Calculated properties

## amorphous Ga-Zn oxide (Ga:Zn = 1:1), Ga atom (bonded to 4 O; 3.72 Å from the defect) at an O vacancy (charge +2; the missing O was bonded to 2 Ga and 1 Zn; nearest metals Ga at 2.0 Å, Ga at 2.4 Å, Zn at 2.7 Å, Ga at 3.5 Å and Ga at 3.7 Å)
r2SCAN results
remark: such values missed their lab check; a learned potential made the glass
⁷¹Ga C_Q: 13.4 MHz
electric-field-gradient (EFG) asymmetry η: 0.74

## HfO2(-111) (monoclinic, hydroxylated, terminal OH 2.3/nm², bridging OH 2.3/nm²), band of the bend of OH bonded to Hf and Ru (the higher in wavenumber of 2 such; one mode per cell) at the reacting site after the step O-H* + Ru(EtCp)(dmpd) → O-Ru(EtCp)* + Hdmpd (dmpd = 2,4-dimethylpentadienyl), 1.3 nm² per periodic cell
rev-vdW-DF2 results
remark: such values missed their lab check in r2SCAN+rVV10; the product may have lower forms
harmonic normal-mode frequency: 791 cm^-1

## Ir(acac)3 adsorbed on Ir(211) precovered with 5.5 O per nm², 1.82 nm² cell, acac: acetylacetonate
rev-vdW-DF2 results
remark: the layer rearranges into a higher form than its reference, and a lower one may exist; the search may have missed a lower arrangement of the layer
Bader charge on the adsorbate (net): 0.36 e
ΔΦ_ads: -2.16 eV
top harmonic vibrational frequency of the adsorbed species: 3114 cm^-1

## hydroxylated α-cristobalite SiO2(101) (single silanols, 4.9 OH/nm²), band of the O-H stretch of hydrogen-bonded OH bonded to Hf and Si (one mode per cell) at the reacting site before the step O-HfCl3* + H → O-HfCl2* + HCl (earlier: HfCl4 binds at O-H and loses Cl as HCl), 1.6 nm² per periodic cell
PBEsol results
remark: not checked against measurements; rough, from few k-points
sum of the two in-plane components of the infrared intensity per cell: 840 km/mol

## AlAs (F-43m, no. 216), fully relaxed (001)[100] shear deformation
r2SCAN results
Al-As bond length (most elongated bond of this type) under a shear strain of 17.5%: 2.537 Å
Al-As bond length (most elongated bond of this type) under a shear strain of 21%: 2.559 Å
Al-As bond length (most elongated bond of this type) under a shear strain of 24.5%: 2.575 Å
Al-As bond length (most elongated bond of this type) under a shear strain of 28%: 2.587 Å
Al-As bond length (most elongated bond of this type) under a shear strain of 31.5%: 2.598 Å
Al-As bond length (most elongated bond of this type) under a shear strain of 35%: 2.605 Å

## Cu (Fm-3m, no. 225), randomly placed Br atoms on Cu sites, 5.8 defects per 100 lattice sites
r2SCAN on PBEsol geometries results
approximate Cu share of the projected DOS at the Fermi level: 96 %
approximate Br share of the projected DOS at the Fermi level: 4 %

## ordered Hf0.5Zr0.5O2 (Pc, no. 7), Si_Hf–Si_Hf complex, polar orthorhombic phase, Hf and Zr in alternate (001) planes, charge -1, spin 1/2, about C1 symmetry, nucleus: Si with 4 O at 1.66 to 1.70 Å, part of the defect, 3.55 Å from the atom with the most spin
PBEsol on HSE06 geometries results
remark: this charge is never the stable one; the isotropic part lacks core polarization
isotropic hyperfine interaction with the ²⁹Si nucleus: 0.21 MHz
b(²⁹Si) (A∥ = a + 2b): -0.28 MHz

## wurtzite AlN (P63mc), Ta on Al's site, charge -1, spin 3/2, about Cs symmetry, nucleus: Al with 4 N at 1.85 to 1.91 Å, 3.34 Å from the atom with the most spin
r2SCAN on HSE06 geometries results
remark: sensitive to the k-mesh; the isotropic part lacks core polarization
²⁷Al Fermi contact coupling A_iso: 12.0 MHz
²⁷Al anisotropic hyperfine constant b (A∥ = a + 2b): 0.68 MHz

## wurtzite GaN (P63mc), Cu on Ga's site, neutral, 2 unpaired electrons, 1e20 defects/cm³, averaged over directions
PBEsol (partly with r2SCAN force constants) + T-matrix and Boltzmann transport results
remark: the same calculation in r2SCAN missed its lab check; leaves out scattering by the defect's spin or reorientation; rough, as its electronic state depends on the k-points; sensitive to a small gap between the defect's levels
lattice thermal conductivity κ_L at room temperature for a boundary mean free path of 20 nm: 16.0 W/(m K)
lattice thermal conductivity κ_L at room temperature for a boundary mean free path of 100 nm: 33.0 W/(m K)
lattice thermal conductivity κ_L at room temperature for a boundary mean free path of 1000 nm: 50.9 W/(m K)

## Pt(111), with a quarter layer of O in fcc hollows (2×2), Cl atom (bonded to Pt of the surface) of reacted SiMe3Cl (split into C3H9Si (on O) and Cl (on Pt)), coverage 0.94 per nm²
r2SCAN+rVV10 results
remark: other products may be lower
adsorbate–substrate bond distance d(Cl–Pt): 2.31 Å
height z (z = 0 at the top heavy atom of the adsorbate-free surface): 1.1 Å

## Rh (Fm-3m), step along [001] on the (110) surface, unreconstructed, one layer high
PBEsol results
remark: the same calculation in r2SCAN+rVV10 missed its lab check; not converged with the slab's thickness or the k-mesh; sensitive to numerical error, as the lowest step costs so little
step energy ratio β/β_[1-10] (per unit length): 137.77

## GaAs (F-43m), interstitial O at the perfect screw dislocation, Burgers vector 1/2⟨110⟩, line along ⟨110⟩, core structure: glide set, reconstructed with a double period, one defect per 16.0 Å of line
HSE06 on r2SCAN geometries results
remark: not checked against measurements
ground-state charge of the core-segregated defect with E_F at the middle of the band gap: 0.00 e
thermodynamically stable defect charge state in bulk, midgap Fermi level: 0.00 e
Fermi level above the bulk VBM at which the defect in the bulk changes between charge states 0 and -2: 1.26 eV

## molybdenum (110) (clean starting surface, added nitrogen coverage 3.6 nm⁻²), recoil ejection of N from the surface, topmost N, bonded to 3 Mo atoms of the slab, initial velocity along the outward normal, 0.84 nm² supercell, T = 0 K
r2SCAN results
remark: this method missed its lab check on differences between elements' cohesive energies
unrelaxed removal energy of neutral N (all atoms fixed): 6.92 eV

## vacant N site near the interface of Si3N4 on both polar faces of GaN, 1.4 Å into the GaN from interface 1, the Ga face, (0001), of GaN against Si3N4, at a site bonded to 4 Ga, Fermi level at the VBM of GaN, against N2 molecules
HISS results
remark: one site in one model; a lower state of another sort isn't counted; not checked against measurements
formation energy, charge state -1: 8.11 eV

## NiAl (Pm-3m), in tension along [221], other stresses relaxed
r2SCAN results
remark: past the first instability in r2SCAN
lateral strain normal to both the tensile axis and [1-10] at 10% elongation: -4.2 %
lateral strain normal to both the tensile axis and [1-10] at 12.5% elongation: -5.0 %
lateral strain normal to both the tensile axis and [1-10] at 15% elongation: -5.9 %
lateral strain normal to both the tensile axis and [1-10] at 17.5% elongation: -6.8 %
lateral strain normal to both the tensile axis and [1-10] at 20% elongation: -7.6 %
lateral strain normal to both the tensile axis and [1-10] at 22.5% elongation: -8.5 %

## hydroxylated (0001) surface of wurtzite ZnO with 5.6 bridging OH groups per nm², F atom (bonded to Zn of the surface; accepting 2 H bonds from O) of reacted NF3 (split into NO (with O from the slab, on O) and 3 × F (on Zn)), θ = 0.92 nm⁻²
r2SCAN+rVV10 results
remark: the slab has an unscreened polarization field; other products may be lower
adsorbate–substrate bond distance d(F–Zn): 1.99 Å
minimum H-to-acceptor distance in H-bonds accepted from oxygen donors: 1.45 Å
height z (z = 0 at the top heavy atom of the adsorbate-free surface): 0.6 Å

## Rh_Al defect 4.9 Å beneath the Al/Sc-terminated (111) surface of Al3Sc
BEEF-vdW on rescaled rev-vdW-DF2 geometries results
remark: the same calculation in rev-vdW-DF2 missed its lab check on pure metals
formation energy of substitutional Rh on the Al site (referenced to the elemental solids): -0.93 eV

## ZrO2(-111) (monoclinic, hydroxylated, bridging OH at 4.5 nm⁻²), C atom (bonded to 3 H and Si; one of 3 alike) of intact adsorbed SiMe3(OMe), θ = 0.75 nm⁻²
HSE06 ΔSCF on r2SCAN+rVV10 geometries results
remark: not checked against measurements; a bond of the surface opens
carbon 1s core-level binding-energy shift relative to C bonded to 3 H and Si in gaseous Si(CH3)3OCH3: -0.25 eV

## interstitial O near the interface of Al2O3 on cation-terminated In0.5Ga0.5As(001), 5.8 Å into the amorphous Al2O3 from interface 1, the upper cation-terminated (001) face of In0.5Ga0.5As against Al2O3, bonded to 2 Al + 1 O at charge 0, bonded to 3 Al at charge -2, Fermi level at the VBM of In0.5Ga0.5As, against O2 molecules
HISS results
remark: one site in one model; not checked against measurements
formation energy, charge state 0: 1.14 eV

## theta-Al2O3, Si_Al–Si_Al complex, charge +1, spin 1/2, on the Al site with 4 O at a mean 1.77 Å and the Al site with 4 O at a mean 1.77 Å, about Cs symmetry, nucleus: O with 1 Si at 1.67 Å and 2 Al at 1.92 Å, 1.67 Å from the atom with the most spin, mean of 2 alike
r2SCAN on HSE06 geometries results
remark: this charge is never the stable one; the sign means little, as η is near 1
oxygen-17 quadrupole coupling constant (QCC): -3.78 MHz

## tetragonal SrTiO3, Ru_Ti, charge +1, spin 3/2, about C1 symmetry, nucleus: O with 1 Ru at 1.95 Å, 1 Ti at 1.98 Å and 2 Sr at 2.68 to 2.69 Å, 1.95 Å from the atom with the most spin
HSE06 results
remark: some of the distortion may be the host's own
oxygen-17 hyperfine interaction tensor eigenvalue closest to zero: 4.79 MHz
intermediate-magnitude principal value of the ¹⁷O hyperfine tensor: -5.35 MHz
principal component of A(¹⁷O) with the largest absolute value: -5.45 MHz
core contribution to the ¹⁷O Fermi contact term: 4.59 MHz

## β-Si3N4(0001) with 6.0 × 10¹⁴ NH2/cm² and 6.0 × 10¹⁴ NH/cm², etch step (*N)2Si(OH)2 + HF(g) → (*N)SiF(OH)2 + *NH (HF breaking the Si-N back bond; once the site has reacted with 1 H2O; the site also has a dative bond to *NH2), A_cell = 1.50 nm²
r2SCAN+rVV10 results
zero-point energy term ΔZPE in the reaction barrier from the adsorbed state: -0.09 eV
ZPE correction to E_TS (referenced to the separated reactants): -0.01 eV
zero-point vibrational energy (ZPVE) correction to the pre-reaction adsorption energy: 0.08 eV

## amorphous Ga-Zn oxide (Ga:Zn = 2:1), O atom (neighbours Ga at 1.83 Å (which has 4 O), Ga at 1.89 Å (4 O), Ga at 1.91 Å (5 O)), defect-free, quenched sample 7, 1 eV broadening, energy scale calibrated to ZnO's measured peak
r2SCAN with half a core hole results
remark: not checked against measurements; a learned potential made the glass
oxygen K-edge photoabsorption cross section at peak 1 of 2: 1.30 Mb
X-ray absorption cross-section σ at the 2nd of 2 O K-edge peaks: 1.00 Mb

## single Cl-for-O substitution in an amorphous InGaZnO4 model obtained by cooling at 3 K ps⁻¹, O site, original bond lengths Zn–O 2.02 Å, In–O 2.07 Å, Zn–O 2.10 Å, In–O 2.12 Å
HSE06 (relaxed in HSE06) results
remark: a learned potential made the glass; not checked against measurements; one site in one model; includes a lasting rearrangement of the glass
Fermi level, counted upwards from the conduction band minimum, at which the ion takes two electrons and parts into a neutral O vacancy and a distant ion (charge +1): 0.33 eV

## vapor-phase ligand metathesis of RhF6 with Zn(C2H5)2 giving Rh(C2H5)F5 and Zn(C2H5)F
transition-state theory with Eckart tunneling on ωB97M-V//ωB97X-D3(BJ) results
remark: not checked against measurements; in ωB97M-V at 300 °C it's limited by collisions, so only an upper bound; overstated, as the saddle lies below the reactants; the pair may be trapped as a complex; another path may be far faster
log10 of the reaction efficiency k/k_coll at 100 °C in the high-pressure limit: 0.0
log10 of the reaction efficiency k/k_coll at 200 °C in the high-pressure limit: 0.0
log10 of the reaction efficiency k/k_coll at 300 °C in the high-pressure limit: 0.0
log10 of the reaction efficiency k/k_coll at 400 °C in the high-pressure limit: 0.0

## a shorted capacitor of polar (Pca21) Hf0.5Zr0.5O2 (001) between O-ended RuO2(100) electrodes, 8 cation planes thick, ordered alloy, rutile RuO2 strained to fit the film, abrupt single-domain model, polarization counted from cubic fluorite, with 1 O removed for each outermost cation at its top interface
LDA on r2SCAN+rVV10 geometries results
remark: not checked against measurements; an electrode reconstructed; sensitive to spin; such voltages were far off in lab checks, mostly with the wrong sign
built-in voltage V_bi (top minus bottom electron barrier, D = 0): -0.38 V

## amorphous Zn2SiO4, reaction Si-O + HCl → Si-Cl + H-O of one molecule with one Si-O bond, at one 1.65 Å bond picked as typical, with the attacked Si bonded to 4 O, and the leaving O to 1 Si and 2 Zn at angles of 117° and 134° to the bond
PBE0-D3(BJ) on r2SCAN+rVV10 geometries results
remark: a learned potential made the glass
theoretical HOMO–LUMO gap at Γ of the initial molecule-free cell: 4.84 eV

## diamond-cubic Ge (Fd-3m), Al on Ge's site next to S on Ge's site, at the measured lattice, charge 0, spin 1/2, about C3v symmetry, nucleus: Ge with 4 Ge at 2.45 to 2.46 Å, 9.78 Å from the atom with the most spin, mean of 3 alike
PBEsol on HSE06 geometries results
remark: the cell is far too small for this state; sensitive to the k-mesh
Voronoi spin population of the atom: 0.005 electrons

## gas-phase dissociative electron attachment e⁻ + SiCl(NMe2)2 → Si(NMe2)2 + Cl⁻
CCSD(T)//ωB97X-D3(BJ) results
remark: not checked against measurements
thermochemical onset at 0 K: -0.69 eV

## a-InGaO (In:Ga = 3:1), In atom (bonded to 6 O; to 5 O without the defect; 2.72 Å from the defect) at interstitial H (charge +1; as a hydroxyl; nearest metals In at 2.7 Å, In at 2.7 Å, In at 2.8 Å, Ga at 3.1 Å and In at 3.5 Å)
r2SCAN results
remark: not checked against measurements; a learned potential made the glass; without the cell's charged background, about 0.2 eV higher per unit of positive charge; with the core hole its sign may differ
initial-state In 1s core-level shift (CLS) from the mean In binding energy in the defect-free film: 0.12 eV
In 1s BE shift (initial state only, same atom, defective minus pristine): 0.26 eV

## amorphous In-Ga oxide (In:Ga = 1:5), Ga atom (bonded to 4 O; 1.88 Å from the defect) at an O vacancy (charge +2; the missing O was bonded to 1 In and 2 Ga; nearest metals Ga at 1.9 Å, In at 2.2 Å, Ga at 2.3 Å, Ga at 3.2 Å and Ga at 3.3 Å)
r2SCAN results
remark: such values missed their lab check; a learned potential made the glass
⁷¹Ga C_Q: 32.6 MHz
electric-field-gradient (EFG) asymmetry η: 0.23

## conversion of [GaF3(H2O)3] to [GaF3(OH)(H2O)]⁻ in water by H⁺ dissociation coupled with H2O elimination
r2SCAN-D4/SMD//B3LYP-D4 with no outer waters and a literature proton hydration energy results
remark: the same calculation in ωB97M-V/SMD missed its lab check; the method's mean absolute error on like measurements is 4.0 log units
acidity constant pK_a at 25 °C: 4.3